First-principles data

r²SCAN gives a Se$_{C}$ center in Al$_4$CO$_4$ (space group Cmc2$_1$) (1 in every 6 substituted) a ΔE$_{sub}$ of 4.16 eV. HSE gives a Ta$_{Nb}$ center in double perovskite NbAlSr$_2$O$_6$ (1 in every 4 substituted) (remark: doubtful: it includes the strain energy of another functional's geometry) a ΔE$_{sub}$ of -0.73 eV. BEEF-vdW gives a B$_{Si}$ center in MgSiO$_3$ post-perovskite (1 in every 12 substituted) (remark: doubtful: it includes the strain energy of another functional's geometry) a ΔE$_{sub}$ of 4.51 eV. HSE predicts that Ag substituting for Mg in Mg4Pd3In (space group P4/mmm) (1 in 16) has a ΔE$_{sub}$ of 0.66 eV. PET-OMAD-S (machine-learned potential) predicts that an Au$_{Pd}$ center (13-fold site) in SnPd$_8$As$_2$ (space group P$\bar{1}$) (1 in every 24 substituted) has a ΔE$_{sub}$ of 0.44 eV. r²SCAN predicts that an Ag$_{Pt}$ center in Al$_3$CuNi$_3$Pt (space group P4mm) (1 in every 4 substituted) has a ΔE$_{sub}$ of 1.40 eV. vdW-DF-cx predicts that a Ga$_{Sn}$ center in kesterite SnZnCu$_2$Se$_4$ (space group I$\bar{4}$) (1 in every 4 substituted) (remark: doubtful: it includes the strain energy of another functional's geometry) has a ΔE$_{sub}$ of -0.56 eV. vdW-DF-C09 predicts that a Ga$_{Pt}$ center in Al$_2$Cu$_2$PtRhTi$_2$ (space group P$\bar{4}$m2) (1 in every 4 substituted) (remark: doubtful: it includes the strain energy of another functional's geometry) has a ΔE$_{sub}$ of 1.75 eV. r2SCAN+SOC predicts that Zr substituting for La in LaPtBN (space group P4/nmm) (1 in 8) has a ΔE$_{sub}$ of 1.37 eV. PET-OMAD-S (machine-learned potential) gives a Ga$_{Sc}$ center (next to 3 As, 2 S and 1 Sb) in Sc$_6$SbAs$_3$S$_2$ (space group P$\bar{1}$) (1 in every 18 substituted) a ΔE$_{sub}$ of 3.27 eV. PET-MAD-S 1.6 (machine-learned potential) predicts that C substituting for P in Sr4PSe2 (space group P21/m) (1 in 4) has a ΔE$_{sub}$ of 4.28 eV. HSE gives a Zn$_{Si}$ center in A15 W$_3$Si (1 in every 8 substituted) a ΔE$_{sub}$ of 0.78 eV. GGA-PBEsol gives a La$_{Nb}$ center in NbKO$_3$ (space group Pm) (1 in every 6 substituted) a ΔE$_{sub}$ of 4.06 eV. PET-OMAD-S (machine-learned potential) predicts that a Si$_{As}$ center (site 2 of 2) in In$_7$As$_4$Sb$_3$ (space group R3) (1 in every 8 substituted) has a ΔE$_{sub}$ of 1.16 eV. r²SCAN predicts that an Y$_{Sc}$ center in Sc$_2$MgSi$_2$ (space group P4/mbm) (1 in every 12 substituted) has a ΔE$_{sub}$ of -0.02 eV. r2SCAN+SOC gives a Pb$_{Sn}$ center in Sn$_{12}$SrNa$_{10}$ (space group I$\bar{4}$3m) (1 in every 24 substituted) (remark: doubtful: it includes the strain energy of another functional's geometry) a ΔE$_{sub}$ of 0.02 eV. SevenNet-0 (machine-learned potential) gives P substituting for O (site 4 of 4) in La3InO6 (space group Cmc21) (1 in 24) a ΔE$_{sub}$ of 4.94 eV. BEEF-vdW predicts that Au substituting for Zn (next to 8 Y and 6 Zn) in Y6RhZn5 (space group C2/m) (1 in 15) (remark: doubtful: it includes the strain energy of another functional's geometry) has a ΔE$_{sub}$ of -0.85 eV. HSE gives a S$_{P}$ center (4-fold site) in Zn$_4$RbP$_3$ (space group R$\bar{3}$m) (1 in every 12 substituted) (remark: doubtful: it includes the strain energy of another functional's geometry) a ΔE$_{sub}$ of -0.42 eV. WC predicts that a Mo$_{Ru}$ center in RuO$_2$ (space group P4$_2$/mnm) (1 in every 8 substituted) (remark: doubtful: it includes the strain energy of another functional's geometry) has a ΔE$_{sub}$ of -2.39 eV. GGA-PBEsol gives a Zn$_{Cu}$ center (6-fold site) in In$_3$Cu$_3$Ni$_4$ (space group P$\bar{3}$m1) (1 in every 9 substituted) a ΔE$_{sub}$ of -0.57 eV. BEEF-vdW gives an Au$_{Zn}$ center in NiZnLaGe$_2$ (space group I$\bar{4}$m2) (1 in every 5 substituted) (remark: doubtful: it includes the strain energy of another functional's geometry) a ΔE$_{sub}$ of 0.16 eV. HSE predicts that an In$_{Mg}$ center (site 1 of 3) in Cd$_3$Mg$_3$S$_4$Te$_2$ (space group Cm) (1 in every 9 substituted) has a ΔE$_{sub}$ of 2.65 eV. WC predicts that an Au$_{Cd}$ center in Zn$_3$CdS$_2$Se$_2$ (space group Cm) (1 in every 4 substituted) (remark: doubtful: it includes the strain energy of another functional's geometry) has a ΔE$_{sub}$ of 2.39 eV.